Within DFT-r2SCAN, the (20-21) surface of Sc4GeN3 in P63/mmc is found to have a surface energy of 1.83 J/m².
BaVTeO6 (10-11) in P-31c was studied in DFT-r2SCAN, where its surface energy equals 0.38 J/m².